At the r²SCAN-D4//ωB97X-D3(BJ) level, the gas-phase dissociative electron attachment e⁻ + Si(vinyl)Cl2 → Si(vinyl)Cl⁻ + Cl (remark: not checked against measurements) shows a thermodynamic energy threshold E_thr at 0 K of 2.18 eV.

According to PBE0-D3(BJ)//ωB97X-D3(BJ), the gas-phase dissociative electron attachment e⁻ + SnEtCl2 → SnCl2⁻ + C2H5 (remark: not checked against measurements) has a thermodynamic energy threshold E_thr at 0 K of -0.73 eV.

According to B2GP-PLYP-D3(BJ)//ωB97X-D3(BJ), the gas-phase dissociative electron attachment e⁻ + RhH(PF3)4 → RhH(PF3)3⁻ + PF3 (remark: not checked against measurements) has a thermodynamic energy threshold E_thr at 0 K of -0.53 eV.

At the CCSD(T)//ωB97X-D3(BJ) level, the reaction HfI4(g) + e⁻ → HfI3⁺(g) + I⁻(g) + e⁻ (remark: not checked against measurements) shows a thermodynamic energy threshold E_thr at 0 K of 7.99 eV.

According to r²SCAN-D4//ωB97X-D3(BJ), the gas-phase ion-pair formation e⁻ + SbMe2(iPr) → SbMe(iPr)⁺ + CH3⁻ + e⁻ (remark: not checked against measurements) has a thermodynamic energy threshold E_thr at 0 K of 9.70 eV.

According to B2GP-PLYP-D3(BJ)//ωB97X-D3(BJ), the gas-phase dissociative electron attachment e⁻ + InH(OiPr) → In(OiPr) + H⁻ (remark: not checked against measurements) has a thermodynamic energy threshold E_thr at 0 K of 0.22 eV.

According to B2GP-PLYP-D3(BJ)//ωB97X-D3(BJ), the gas-phase dissociative ionization e⁻ + CrO2Br → CrO2⁺ + Br + 2 e⁻ (remark: not checked against measurements; spin-contaminated) has a thermodynamic energy threshold E_thr at 0 K of 12.19 eV.

According to r²SCAN-D4//ωB97X-D3(BJ), the gas-phase dissociative ionization e⁻ + In(iPr)2 → In(iPr) + iPr⁺ + 2 e⁻ (remark: not checked against measurements) has a thermodynamic energy threshold E_thr at 0 K of 8.15 eV.